First-principles data

## Sn2Ni2TiZr (No. 160)
DFT (r2SCAN) results
net magnetic moment: 0.00 μB/atom

## CuCsO2 (No. 63)
r2SCAN+U results
net magnetic moment: 0.00 μB/atom

## Mn2CaSrO6 (No. 20)
r2SCAN+U results
density: 4.88 g/cm³
energy above competing phases: 14 meV/atom

## Pd2Ni3Th (No. 65)
DFT (r2SCAN) results
density: 11.10 g/cm³
energy above competing phases: 89 meV/atom
cohesive energy: 5.14 eV/atom
states at Fermi level: 0.75 per eV per atom

## Be2Ni3Sc (No. 191)
DFT (r2SCAN) results
volume: 11.3 Å³/atom

## scheelite-type sodium periodate (No. 88), compare: mixture
LDA against the same mixture results
energy in LDA above the mixture of its competing phases: 139 meV per atom

## LaB2N3 (P-62m)
derived from the RPA on formation and cohesion (on PBEsol's orbitals) results
formation energy per N atom by the RPA: -2.64 eV

## YSc2O4 (Cmcm)
DFT (PBE) results
formation energy: -3.35 eV/atom

## SrMgC2O6 (No. 167)
DFT (r2SCAN) results
electronic permittivity by r2SCAN: 2.62

## MnCu2SiTe4 (No. 121)
DFT (r2SCAN) results
formation energy: -0.23 eV/atom

## SnEuP (No. 129)
DFT (r2SCAN) results
formation energy: -0.95 eV/atom

## CuFeSrAs2 (No. 119)
DFT (r2SCAN) results
density: 5.96 g/cm³
energy above competing phases: -18 meV/atom
cohesive energy: 3.86 eV/atom
states at Fermi level: 0.10 per eV per atom

## CsBa2Co2F9 (R3m)
DFT (r2SCAN) results
volume: 15.2 Å³/atom

## zavaritskite (bismuth oxyfluoride)
rev-vdW-DF2 results
density: 9.20 g/cm³
energy above competing phases: -31 meV/atom
measured: density = 9.1 g/cm³ (E0_1 type)

## CsAuC2 (P4/mmm)
r2SCAN+rVV10 results
volume: 28.7 Å³/atom

## Sr3Ga2O7H2 (No. 12), without spin polarization
r2SCAN+rVV10 results
volume: 11.7 Å³/atom

## elpasolite YKCs2F6
G0W0 from r2SCAN results
least direct gap by G0W0 from r2SCAN: 10.69 eV
excess of the least direct gap over the band gap by G0W0 from r2SCAN: 0.00 eV

## PbC6ClF (No. 1)
r2SCAN+rVV10 results
formation energy: -0.63 eV/atom

## Bi5Hg4 (No. 166)
DFT (r2SCAN) results
net magnetic moment: 0.00 μB/atom

## CoFe2Si (No. 215)
DFT (r2SCAN) results
formation energy: -0.33 eV/atom

## Os2NbHf (No. 225)
DFT (r2SCAN) results
formation energy: -0.44 eV/atom

## IrMo3Zr2 (No. 194)
DFT (r2SCAN) results
net magnetic moment: 0.00 μB/atom

## CsHg2 (Imma)
r2SCAN+rVV10 results
volume: 35.9 Å³/atom

## thallium tetrathiophosphate (No. 2)
hybrid DFT (HSE06) results
calculated least direct gap: 2.87 eV
measured: Tl3PS4 (Pnma): band gap = 2.2 eV (from P K emission and absorption edges, error 0.3 eV, X-ray emission and absorption)

## MnZnK2F6 (No. 225)
DFT (r2SCAN) results
volume: 13.9 Å³/atom

## Magnéli phase tetravanadium heptoxide
r2SCAN+U results
density: 4.71 g/cm³

## W5TaB2H (No. 8), without spin polarization
DFT (r2SCAN) results
volume: 12.1 Å³/atom

## NiCs2I4 (No. 123)
hybrid DFT (HSE06) results
calculated band gap: 2.00 eV

## LaBi2NiReO9 (P21)
r2SCAN+U results
remark: the magnetic order is undecided
largest atomic moment: 1.67 μB
magnetisation: 0.12 T
lead of parallel spins over the best other order: 0.0 meV per magnetic atom

## TaTl2CsTe4 (No. 121)
hybrid DFT (HSE06) results
calculated least direct gap: 2.42 eV

## AlCl2F (No. 36)
optB86b-vdW results
formation energy: -2.27 eV/atom

## FeTaV2O8 (Cmmm)
r2SCAN+U results
density: 6.16 g/cm³
energy above competing phases: 21 meV/atom